Calculated properties

Formula & Space group & Functional & Average nearest-neighbor distance around Fe (CN = 11) [Å] \\
\hline
orthorhombic Co3 Fe2 Mn1 P3 & Amm2, No. 38 & PBEsol & 2.515 \\